Calculated properties

| compound | space group | method | lowest q = 0 optical phonon frequency ν_opt (minus sign if imaginary) [cm⁻¹] |
|---|---|---|---|
| monoclinic Ca5In | C2/m | PET-OMat-S (machine-learned potential) | 50.76 |
| Hf2RhPd3 | P4mm | PET-MAD-S 1.6 (machine-learned potential) | 74.21 |